Q: What does DFT-r2SCAN give for the point defect Ge_i^0 in GeSi5 (Imm2, No. 44) (30-atom cell)?
A: The largest shift of a host atom is 0.174 Å.

Task: estimate the DFT-PBE result for the point defect H_i^0 in cubic ZrO2 (24-atom cell).
Answer: largest shift of a host atom 0.030 Å

Q: What does DFT-PBE give for the point defect H_i^0 in Mg4SnSiO8 (F-43m, No. 216) (28-atom cell)?
A: The largest shift of a host atom is 0.267 Å.

Task: estimate the rev-vdW-DF2 result for the point defect Li_i^0 in 1T-PtSe2 (under +2.4% of biaxial strain in the (0001) plane, 27-atom cell).
Answer: largest shift of a host atom 0.084 Å

Task: estimate the DFT-PBE result for the point defect O_i^0 in L12 Ag3In (32-atom cell).
Answer: largest shift of a host atom 0.247 Å

Q: What does DFT-PBE give for the point defect Na_i^0 in Na6MgO4 (sodium magnesium oxide) (P63mc, No. 186) (44-atom cell)?
A: The largest shift of a host atom is 0.519 Å.

Task: estimate the DFT-PBE result for a neutral N interstitial in B20 PtAl (P213) (32-atom cell).
Answer: largest shift of a host atom 0.361 Å

Q: What does DFT (LDA) give for the point defect Cu_i^0 in MnHfO3 (manganese hafnium oxide) (R3c, No. 161) (40-atom cell)?
A: The largest shift of a host atom is 0.581 Å.

Task: estimate the DFT-r2SCAN result for a neutral O interstitial in Mg6SbAs3 (Cm) (30-atom cell).
Answer: largest shift of a host atom 1.863 Å

Q: What does DFT-r2SCAN give for a neutral Zr interstitial in Ba2ZrSnO6 (P4/mmm) (30-atom cell)?
A: The largest shift of a host atom is 2.160 Å.

Task: estimate the DFT-r2SCAN result for the point defect Li_i^0 in YScTa2O8 (yttrium scandium tantalum oxide) (P2, No. 3) (24-atom cell).
Answer: largest shift of a host atom 0.117 Å

Task: estimate the PBE+D3(BJ) result for a neutral Sn interstitial in Sn3S5Se (P3m1) (36-atom cell).
Answer: largest shift of a host atom 0.442 Å

Task: estimate the DFT-r2SCAN result for the point defect Li_i^0 in LaYH6O6 (P-6, No. 174) (28-atom cell).
Answer: largest shift of a host atom 1.238 Å

Q: What does DFT-PBEsol give for a neutral H interstitial in Ge2Si3 (R-3m) (30-atom cell)?
A: The largest shift of a host atom is 0.454 Å.

Q: What does DFT-PBEsol give for the point defect Li_i^0 in InP (indium phosphide) (I-4m2, No. 119) (under +2% of biaxial strain in the (001) plane, 32-atom cell)?
A: The largest shift of a host atom is 0.095 Å.

Q: What does DFT-r2SCAN give for the point defect O_i^0 in WTi7N8 (tungsten titanium nitride) (P-3m1, No. 164) (32-atom cell)?
A: The largest shift of a host atom is 0.796 Å.

Task: estimate the DFT-PBEsol result for the point defect F_i^0 in t-Te (27-atom cell).
Answer: largest shift of a host atom 0.154 Å

Q: What does DFT-PBEsol give for a neutral Li interstitial in GaN (R-3m) (28-atom cell)?
A: The largest shift of a host atom is 0.245 Å.

Q: What does DFT-PBEsol give for the point defect N_i^0 in ZrTiN2 (zirconium titanium nitride) (R-3m, No. 166) (28-atom cell)?
A: The largest shift of a host atom is 0.651 Å.

Task: estimate the DFT-PBEsol result for the point defect Fe_i^0 in FeGa2Te4 (iron gallium telluride) (P-42m, No. 111) (28-atom cell) (remark: not the ground state).
Answer: largest shift of a host atom 0.101 Å

Q: What does DFT-PBEsol give for a neutral Hf interstitial in Hf3ZrO8 (I-42m) (24-atom cell)?
A: The largest shift of a host atom is 0.280 Å.

Task: estimate the DFT-PBE result for the point defect Hf_i^0 in HfZrO4 (hafnium zirconium oxide) (P21/m, No. 11) (24-atom cell).
Answer: largest shift of a host atom 2.506 Å

Q: What does PBE+D3(BJ) give for the point defect Se_i^0 in Hf4Se3Te5 (P3m1, No. 156) (36-atom cell)?
A: The largest shift of a host atom is 1.181 Å.

Task: estimate the DFT-PBE result for the point defect O_i^0 in cuprite Cu2O (24-atom cell).
Answer: largest shift of a host atom 0.383 Å